{"compound": "CHOH adsorbed on HfN(100) exposing both Hf and N atoms", "method": "rev-vdW-DF2", "closest C(ads)–Hf(surf) contact [Å]": 2.18, "closest O(ads)–Hf(surf) contact [Å]": 2.31, "C-H bond length of the adsorbed species [Å]": 1.10, "C-O bond length of the adsorbed species [Å]": 1.47, "O-H bond length of the adsorbed species [Å]": 0.97}